1. Ba4FeCuO4F4 in Cmmm: r2SCAN meta-GGA ρ 5.892 g/cm³, nearest-neighbor distance averaged over all atoms 2.363 Å, cell length a 5.564 Å, b 14.74 Å, c 5.557 Å, mean separation ⟨d⟩ between copper and its 4 closest neighbors 2.022 Å
2. Hg2Cu4Si2S4Te3Se in No. 1: HSE06 hybrid DFT ρ 5.886 g/cm³, nearest-neighbor distance averaged over all atoms 2.332 Å, cell length a 6.806 Å, b 6.916 Å, c 8.173 Å, mean separation ⟨d⟩ between selenium and its 4 closest neighbors 2.513 Å
3. ZnCa3PS2Cl in No. 71: r2SCAN meta-GGA ρ 2.935 g/cm³, nearest-neighbor distance averaged over all atoms 2.731 Å, cell length a 5.483 Å, b 5.759 Å, c 11.33 Å, mean separation ⟨d⟩ between calcium and its 6 closest neighbors 2.833 Å
4. Cd3ZnZr8O2 in No. 1: r2SCAN meta-GGA ρ 7.282 g/cm³, nearest-neighbor distance averaged over all atoms 2.401 Å, cell length a 6.065 Å, b 6.674 Å, c 7.122 Å, mean nearest-neighbor distance d_NN(Zn) 2.663 Å
5. In2Ag2Au2BiSb in Amm2: r2SCAN meta-GGA ρ 10.76 g/cm³, nearest-neighbor distance averaged over all atoms 2.841 Å, cell length a 17.30 Å, b 3.970 Å, c 10.52 Å, mean separation ⟨d⟩ between gold and its 9 closest neighbors 2.974 Å
6. Sr3SiS in No. 74: DFT (PBEsol) ρ 3.244 g/cm³, nearest-neighbor distance averaged over all atoms 2.916 Å, cell length a 7.713 Å, b 11.26 Å, c 7.614 Å, mean separation ⟨d⟩ between sulfur and its 6 closest neighbors 2.891 Å
7. Bi4Pb8IBr3 in No. 166: r2SCAN meta-GGA ρ 8.311 g/cm³, nearest-neighbor distance averaged over all atoms 3.236 Å, cell length a 9.358 Å, c 22.61 Å, mean separation ⟨d⟩ between iodine and its 6 closest neighbors 3.426 Å, mean separation ⟨d⟩ between bromine and its 6 closest neighbors 3.388 Å
8. WMgSe4 in No. 13: r2SCAN meta-GGA ρ 6.126 g/cm³, nearest-neighbor distance averaged over all atoms 2.459 Å, cell length a 5.924 Å, b 7.593 Å, c 6.317 Å, β angle of the conventional unit cell 90.62 degrees